Calculated properties

formula, symmetry, theory, K_0 [GPa]
CuRhFe, P4/nmm, r2SCAN, 192
Sc6WSb2, P-62m, r2SCAN, 77
BeZnO2, I-42d, r2SCAN, 183
Bi2HoO4I, P4/mmm, r2SCAN, 74
Zn2IrNi, P4/mmm, r2SCAN, 201
ordered Mg2RhSn0.5Si0.5, P-6m2, r2SCAN, 95
CuGe3P4, Pmn21, r2SCAN, 83
calcium hydride iodide (CaHI), P4/nmm, r²SCAN+rVV10, 25
ScZrRu, Cmcm, r2SCAN, 113
NpSe2Br2, C2/m, r²SCAN+rVV10, 17
Cs2SiS3, C2/m, r²SCAN+rVV10, 19
Gd2Co3Zn14, R-3m, r2SCAN, 101
Au2PdNiBa6, R3, r2SCAN, 21
BiPdTi, I4/mmm, r2SCAN, 89
GaAuZr, P-6m2, r2SCAN, 139
AuSrF4, I4/mcm, r2SCAN, 69